Y4MgP3 (space group P63/mmc, hexagonal) was studied in DFT-r2SCAN, where its largest local moment equals 0.12 μB, its μ_0M_s equals 0.05 T and its unsigned degree of spin polarisation at EF equals 24 %.